First-principles data

Within transition-state theory on r2SCAN-D4//PBE0-D3(BJ), the gas-phase reaction Si(OEt)4 + HF → SiF(OEt)3 + EtOH (remark: not checked against measurements; the barrier from the reactants' complex may be much higher) is found to have a log10 of the rate per molecule in s⁻¹ at a co-reactant partial pressure of 100 Pa and 200 °C of -2.0, a log10 of the rate per molecule in s⁻¹ at a co-reactant partial pressure of 100 Pa and 300 °C of -1.2 and a log10 of the rate per molecule in s⁻¹ at a co-reactant partial pressure of 100 Pa and 400 °C of -0.7.